Calculated properties

LiNbO3-type MgSnO3; SCAN (remark: doubtful: it includes the strain energy of another functional's geometry); formation enthalpy -2.40 eV per atom